La2MnGa6 [Fm-3m] by DFT-PBEsol => C44 36.12 GPa, highest spin moment of any atom 2.453 μ_B
(010) Na3PN2O6 surface [Imm2], 5.2 Å film by DFT-PBEsol => surface energy per unit area 0.21 J/m²
Mg2ZnO3 [C2/m], (001) surface, 17.0 Å film by PET-OMAD-S (machine-learned potential) => surface energy per unit area 1.40 J/m²
Be3Te2S [Cc] by DFT-PBEsol => highest Gamma-point phonon wavenumber of the calculated cell 552.4 1/cm, enthalpy of mixing ΔH_mix from the F-43m end members BeS and BeTe 52.73 meV/atom
(001) rock-salt calcium selenide surface [Fm-3m], 11.8 Å film by HSE06@PBE => calculated band gap 3.37 eV [measured: bulk CaSe (NaCl structure, Fm-3m): band gap 3.85 eV (2 K, indirect, X-Gamma)]
Ta5NbN6 [P-62m] by DFT-PBEsol => density of states within about 0.4 eV of the Fermi energy 0.114 states/eV per atom
Ge2SnSiO8 [P1] by PBE+D3(BJ) (remark: doubtful) => orientationally averaged effective hole mass (harmonic average) 6.223 mₑ
Sb3As [R-3m] by DFT-PBE => calculated band gap 0.00 eV